{"formula": "Ge2TeSe", "sg": "R3m", "case": "(11-20) surface", "xc": "r2SCAN+rVV10", "surface formation energy [J m-2]": 0.46}
{"formula": "TiAl3 (001)", "sg": "I4/mmm, no. 139", "xc": "r²SCAN", "surface formation energy [J m-2]": 1.76}
{"formula": "Ti6Hg7N3", "sg": "R-3m", "case": "(0001) surface", "xc": "r²SCAN", "surface formation energy [J m-2]": 0.28}
{"formula": "Tl2In2SiS6", "sg": "I4/mcm", "case": "(100) surface", "xc": "r2SCAN+rVV10", "surface formation energy [J m-2]": 0.25}